Computed values

Sc4Hf3O12 in R-3
functional: HSE06
magnetic moment: 0.00 μB/atom